{"compound": "AgCa₃Pd₂", "space_group": "P4/mmm", "system": "(110) facet, 10.0 Å thick film", "method": "r2SCAN+SOC", "surface energy γ [J/m2]": 0.7}